Task: estimate the DFT-r2SCAN result for Mo1 Si1 (space group No. 62).
Answer: volume 15 A^3/atom